Cr2MoZn12 (I4/m) was studied in PBEsol, where its enthalpy of formation equals 0.16 eV per atom.
Within MACE-MPA-0 (machine-learned potential), BaSrNb2O6 (Fm-3m) is found to have a bulk modulus B of 163 GPa.